DFT results

ZrHf3O8 (space group P1), ordering with P1 symmetry, 41% of pairs unlike; DFT-PBEsol; configurational energy relative to the ordered P1 structure containing 50% unlike pairs: 0.044 meV per atom